RPBE ΔSCF on r2SCAN+rVV10 geometries run on Ru(0001)-(2×2) with 0.25 ML of O in hcp sites, Cl atom (bonded to 3 Ru of the surface) of adsorbed atomic Cl, adsorption density 0.99 nm⁻² finished: binding energy of the Cl 2p3/2 photoemission line (zero at the Fermi level, calibrated using one measured line) = 198.77 eV
PBEsol ΔSCF on r2SCAN+rVV10 geometries run on bare Mo(110) surface, Cl atom (bonded to 3 Mo of the surface; one of 3 alike) of reacted SiCl4 (split into ClSi (on Mo) and 3 × Cl (on Mo)), adsorption density 0.89 nm⁻² (remark: its lab check passed, but had no case like this; other products may be lower) finished: binding energy of the Cl 2p3/2 photoemission line (zero at the Fermi level, calibrated using one measured line) = 199.37 eV
HSE06 ΔSCF on r2SCAN+rVV10 geometries run on hydroxyl-covered (0001) face of alpha-Al2O3 bearing 15.3 bridged OH groups per square nanometre, Cl atom (bonded to Ga; accepting 2 H bonds from O) of intact adsorbed GaCl, adsorption density 0.73 nm⁻² (remark: its lab check passed, but had no case like this; partly dissociated, with a bond stretched by over 18%) finished: Cl 2p3/2 BE (vs. E_vac of the adsorbate-free surface, one-point calibration to experiment) = 201.59 eV
HSE06 ΔSCF on r2SCAN+rVV10 geometries run on α-cristobalite SiO2(101) surface with 4.9 single silanol groups per nm², Cl atom (bonded to Ta; Cl-Ta 2.25 Å) of intact adsorbed TaCl5, adsorption density 0.61 nm⁻² (remark: its lab check passed, but had no case like this) finished: Cl 2p3/2 BE (vs. E_vac of the adsorbate-free surface, one-point calibration to experiment) = 205.37 eV
r2SCAN ΔSCF on r2SCAN+rVV10 geometries run on Ir(111)-(2×2) with 0.25 ML of O in fcc sites, Cl atom (bonded to Ir of the surface; one of 3 alike) of reacted GeCl4 (split into ClGe (on Ir) and 3 × Cl (on Ir)), adsorption density 0.98 nm⁻² (remark: its lab check passed, but had no case like this; other products may be lower) finished: binding energy of the Cl 2p3/2 photoemission line (zero at the Fermi level, calibrated using one measured line) = 196.88 eV
PBEsol ΔSCF on r2SCAN+rVV10 geometries run on p(2×2) asymmetric-dimer reconstruction of clean Si(100), Cl atom (bonded to Si of the surface) of the adsorbed product of the step SiMe3Cl → SiMe3* + Cl*, adsorption density 0.85 nm⁻² (remark: its lab check passed, but had no case like this; the product may have lower forms) finished: Cl 2p3/2 BE (vs. E_vac of the adsorbate-free surface, one-point calibration to experiment) = 204.00 eV